Simulation summary

Formula; Symmetry; System; Method; Remark; Result
Ir5Rh3; P4/mmm; -; MN15-L; -; D(E) averaged from about 0.4 eV below to about 0.4 eV above E_F 1.062 states/eV per atom
Hf4 In1 N3; P63/mmc; neutral In-on-Hf antisite defect (6-fold site), supercell size: 48 atoms; DFT-HSE06; -; D(E) averaged from about 0.4 eV below to about 0.4 eV above E_F 0.179 states/eV per atom
Ti4Ru5Ge; P4/mmm; -; DFT-r2SCAN; doubtful; D(E) averaged from about 0.2 eV below to about 0.2 eV above E_F 0.196 states/eV per atom
(110)-oriented C1 Si4 surface; I41/amd; d_slab = 9.9 Å; DFT-r2SCAN; -; D(E) averaged from about 0.2 eV below to about 0.2 eV above E_F 0.195 states/eV per atom
(101)-oriented Ni1 Ru4 Y5 surface; P4/mmm; d_slab = 13.2 Å; DFT-HSE06; doubtful: it includes the strain energy of another functional's geometry; surface energy γ 1.97 J/m^2
(11-20)-oriented Ba1 Ca1 Cu2 Si2 surface; P-3m1; d_slab = 4.1 Å; DFT-PBEsol; -; D(E) averaged from about 0.2 eV below to about 0.2 eV above E_F 1.147 states/eV per atom
BeZn4S5; I-4m2; -; DFT-HSE06; -; calculated energy band gap 3.85 eV
(100)-oriented Al2 Ga2 Mn3 surface; C2/m; d_slab = 12.1 Å; DFT-r2SCAN; -; work function Φ 4.58 eV
SrPdSi3; I4mm; Sn substituting for Si (5-fold site), 1 in 27; r²SCAN-L; doubtful: it includes the strain energy of another functional's geometry; ΔE_sub 0.17 eV
Pd2AgSn; P4/mmm; Au substituting for Pd, 1 in 16; MACE-MPA-0 (machine-learned potential); -; ΔE_sub 0.63 eV
(11-20)-oriented Co2 Mo3 Ru1 Si3 surface; P3m1; d_slab = 7.9 Å; SOGGA; -; work function Φ 4.43 eV
Ir2 Rh1; P4/mmm; -; DFT-r2SCAN; -; "a 2.707 Å; cell length c 11.49 Å"